First-principles data

Q: What does r²SCAN+rVV10 give for C13H9BrF3N (P21/m)?
A: The electron effective mass is 3.10 m_e.

Q: What does r2SCAN meta-GGA give for barium hexafluorostannate (R-3m)?
A: The electron effective mass is 0.64 m_e.

Task: estimate the r2SCAN meta-GGA result for MnY2O2Se2 (P-4m2).
Answer: electron effective mass 2.60 m_e

Q: What does r2SCAN meta-GGA give for BaThP2O8 (C2)?
A: The electron effective mass is 18.00 m_e.

Q: What does r²SCAN+rVV10 give for RuCaRbCl6 (P312)?
A: The electron effective mass is 50.00 m_e.

Q: What does r²SCAN+U give for langasite Ba3Co3TeO14P2?
A: The electron effective mass is 0.62 m_e.

Q: What does r²SCAN+rVV10 give for ScTm2Rb3Te6 (C2/m)?
A: The electron effective mass is 0.60 m_e.

Q: What does r²SCAN+rVV10 give for ZrTe2Br2 (C2/m)?
A: The electron effective mass is 0.32 m_e.

Q: What does r2SCAN meta-GGA give for TaIrMgO6 (P42nm)?
A: The electron effective mass is 6.00 m_e.

Q: What does r2SCAN meta-GGA give for BeLi2SiSe4 (I-4)?
A: The electron effective mass is 0.43 m_e.

Task: estimate the r2SCAN meta-GGA result for BeK2S2 (Ibam).
Answer: electron effective mass 0.37 m_e

Task: estimate the r2SCAN meta-GGA result for La2NpO6 (C2/m).
Answer: electron effective mass 11.00 m_e